Simulation summary

crystal  symmetry  functional  result
InGaSe2  P4/mmm  GGA-PBEsol  density of states within about 0.2 eV of the Fermi level 0.410 states/eV per atom; shear modulus (Hill average) 22.17 GPa; Young's modulus (Hill average) 59.39 GPa; elastic constant C11 91.36 GPa; elastic constant C12 53.59 GPa; elastic constant C13 39.04 GPa
monoclinic CoNi3Si4  Pm  r²SCAN+rVV10  density of states within about 0.2 eV of the Fermi level 0.272 states/eV per atom